First-principles data

formula & system & functional & remark & result \\
\hline
NiSi(010) (clean surface, Pnma indexing, b = shortest axis) & Cl atom (bonded to Ta; Cl-Ta 2.35 Å) of intact adsorbed TaCl5, areal coverage of 0.89 per square nanometer & r2SCAN ΔSCF on r2SCAN+rVV10 geometries & not checked against measurements; the thin slab distorts; the surface is metastable, as it has a lower form; at best metastable, as a reacted form is lower & initial-state part of the Cl 2p3/2 shift (relative to Cl bonded to Ta in gaseous TaCl5, 2.27 Å from its heavy neighbour, after adding the adsorbate-free surface's work function) -1.30 eV \\
bare α-Al2O3(0001) & N atom (bonded to 2 C and Hf, and to Al of the surface; one of 3 alike) of intact adsorbed Hf(NEtMe)4, coverage 0.73 per nm² & HSE06 ΔSCF on r2SCAN+rVV10 geometries & not checked against measurements & ΔBE(N 1s) relative to N bonded to 2 C and 1 Hf in Hf(NEtMe)4(g) 0.72 eV \\